First-principles data

Calculations on the reaction Ti(N(CH3)2)2Cl2(g) + 3 SiH3N(CH3)2(g) → TiSi2(s) + 5 CH3NCH2(g) + SiCl2(g) + 7 H2(g) with ωB97M(2) with measured sublimation enthalpies and rev-vdW-DF2's formation energy of the solid (remark: the same calculation in ωB97M-V missed its lab check) yield a reaction enthalpy at 298 K of 7.64 eV.